Computed values

* rhombohedral LaOF, neutral copper in an interstitial position, simulation box of 24 atoms: r2SCAN+rVV10 net magnetic moment of the simulation cell (spin only) 1 μ_B, largest local magnetic moment (spin contribution) 0.217 μ_B
* LuScSi2O7 (#5), antimony-on-silicon substitution, site fraction 1/8: PBE net magnetic moment of the simulation cell (spin only) 1 μ_B, largest local magnetic moment (spin contribution) 0.276 μ_B
* SnSiO4 (#113), neutral vacancy on the silicon sublattice, simulation box of 24 atoms: r²SCAN net magnetic moment of the simulation cell (spin only) 4 μ_B, largest local magnetic moment (spin contribution) 0.621 μ_B
* Bi3SbSe3Te3, arsenic-on-selenium substitution (next to 3 Bi) in a sheet, site fraction 1/6: PBE (remark: doubtful: the moment doesn't fit the electron count, so bands are partly filled on this k-mesh) net magnetic moment of the simulation cell (spin only) 0.776 μ_B, largest local magnetic moment (spin contribution) 0.103 μ_B
* GeSi3O8 (P-4), B substituting for Si (site 1 of 2), 1 in 6: PBE+D3 net magnetic moment of the simulation cell (spin only) 1 μ_B, largest local magnetic moment (spin contribution) 0.273 μ_B
* InGa3TeSe3 (#156), phosphorus-on-selenium substitution (site 2 of 3), site fraction 1/12: PBE+D3(BJ) (remark: doubtful: the moment doesn't fit the electron count, so bands are partly filled on this k-mesh) net magnetic moment of the simulation cell (spin only) 0.556 μ_B, largest local magnetic moment (spin contribution) 0.050 μ_B
* SnSi2O6 (#5), aluminum-on-tin substitution, site fraction 1/4: mBJ net magnetic moment of the simulation cell (spin only) 1 μ_B, largest local magnetic moment (spin contribution) 0.229 μ_B
* Rb2Ca2AsSb (#99), neutral rubidium self-interstitial, biaxial ε_∥ = +1.5% on (001), 24 atoms/cell: PBE+D3 (remark: doubtful) net magnetic moment of the simulation cell (spin only) 0.057 μ_B, largest local magnetic moment (spin contribution) 0.007 μ_B
* Ge3Si3N8 (Pm), C substituting for N (site 1 of 8), 12.5% C: PBE+D3 (remark: doubtful) net magnetic moment of the simulation cell (spin only) 0.111 μ_B, largest local magnetic moment (spin contribution) 0.071 μ_B
* PbMnI4 (#166), bromine-on-iodine substitution (next to 3 Mn), site fraction 1/16: PBE+D3(BJ) net magnetic moment of the simulation cell (spin only) 20 μ_B, largest local magnetic moment (spin contribution) 4.465 μ_B
* GaAl3O6 (#8), neutral vacancy on the aluminum sublattice (site 2 of 3), simulation box of 30 atoms: PBE net magnetic moment of the simulation cell (spin only) 2.997 μ_B, largest local magnetic moment (spin contribution) 0.424 μ_B
* Zn3S2Se (#146), indium-on-zinc substitution (site 2 of 4), site fraction 1/12: PBEsol (remark: doubtful: the moment doesn't fit the electron count, so bands are partly filled on this k-mesh) net magnetic moment of the simulation cell (spin only) 0.777 μ_B, largest local magnetic moment (spin contribution) 0.210 μ_B